{"compound": "surface reaction O2(ads) → 2 O(ads) on Ru(0001) with 1.9 preadsorbed EtCp ligands per nm²", "system": "lateral cell area: 1.59 nm²", "method": "rev-vdW-DF2", "remark": "this method missed its lab check on clean surfaces' barriers; no saddle, as the path falls straight to the products; the top lies below the separated reactants or products", "energy at the proposed path's maximum minus that of the non-interacting adsorbed products [eV]": 3.33}
{"compound": "surface reaction H2(ad) → 2 H(ad) on Ir(111) with coadsorbed acetylacetonate (acac) at 3.1 nm⁻²", "system": "1.61 nm² cell, acac: acetylacetonate", "method": "rev-vdW-DF2", "remark": "this method missed its lab check on clean surfaces' barriers; the layer rearranges into a lower form than its reference; the layer has a lower arrangement that the search missed; the search may have missed a lower arrangement of the layer; no saddle, as the path falls straight to the products; the top lies below the separated reactants or products", "energy at the proposed path's maximum minus that of the non-interacting adsorbed products [eV]": 0.54}